When AgAl (R-3m) is calculated with r²SCAN, the mean net atomic charge of Ag from Bader analysis is -0.43 e and the mean net atomic charge of Al from Bader analysis is 0.43 e.